triclinic Ca2MoN3 (No. 2), O_N center (site 2 of 3), 1 in 18 by HSE06 -> computed energy separation between the highest filled and lowest empty states 0.000 eV
cubic Ni3Sb4O6F6 (No. 217), S_O center, 1 in 12 by PBEsol (remark: not the ground state) -> computed energy separation between the highest filled and lowest empty states 0.058 eV
trigonal Sn2Ge2S3Se5 (No. 156) by LDA -> computed energy separation between the highest filled and lowest empty states 0.000 eV
orthorhombic Si (No. 17), neutral V_Si center (site 3 of 7), 72-atom cell by PBEsol -> computed energy separation between the highest filled and lowest empty states 0.185 eV